Calculated properties

According to r2SCAN+rVV10, a sheet of Ti2Te2P (space group R-3m) (2 layers) has a vacuum work function of 5.07 eV.
At the HSE12s level, the (11-20) surface of WTaTi (space group P3m1) (9.0 Å film) shows a vacuum work function of 4.80 eV.
According to r2SCAN+SOC, the (110) surface of InAu2Sb (space group P4/mmm) (8.4 Å film) (remark: doubtful) has a vacuum work function of 4.30 eV.
According to SG4, the (110) surface of Au5Pt4 (space group I4/mmm) (12.1 Å film) has a vacuum work function of 5.51 eV.
At the DFT-HSE06 level, the (010) surface of ordered Hf0.5Zr0.5WC2 (space group C2/m) (7.9 Å film) shows a vacuum work function of 3.60 eV.
At the DFT-HSE06 level, the (101) surface of Al3Co2Fe (space group P4/mmm) (10.7 Å film) shows a vacuum work function of 4.38 eV.
According to DFT-PBEsol, the (100) surface of CuAgF3 (space group Pnma) (11.1 Å film) has a vacuum work function of 6.35 eV.
According to DFT-PBEsol, the (110) surface of NiIr4W5 (space group P4/mmm) (7.7 Å film) has a vacuum work function of 4.86 eV.
At the EV93 level, the (10-10) surface of InNiY (space group P-62m) (6.4 Å film) shows a vacuum work function of 2.62 eV.
According to DFT-r2SCAN, the (100) surface of NiSrSiN (space group P4/nmm) (5.6 Å film) has a vacuum work function of 3.19 eV.
At the BLYP level, the (010) surface of AgSrBa2 (space group Pnma) (5.5 Å film) shows a vacuum work function of 0.25 eV.
At the DFT-r2SCAN level, the (110) surface of Y2Mg3 (space group P4/mmm) (5.3 Å film) shows a vacuum work function of 3.57 eV.
According to r2SCAN+rVV10, the (100) surface of Sn2NiAuBa (space group P4/nmm) (9.4 Å film) has a vacuum work function of 3.73 eV.
At the r2SCAN+SOC level, the (101) surface of RhPt4Al5 (space group P4/m) (11.3 Å film) shows a vacuum work function of 4.64 eV.
According to DFT-PBEsol, a sheet of Ta5S8 has a vacuum work function of 5.79 eV.
According to DFT-PBEsol, the (101) surface of BiSr2F2 (space group I4/mmm) (3.9 Å film) has a vacuum work function of 2.96 eV.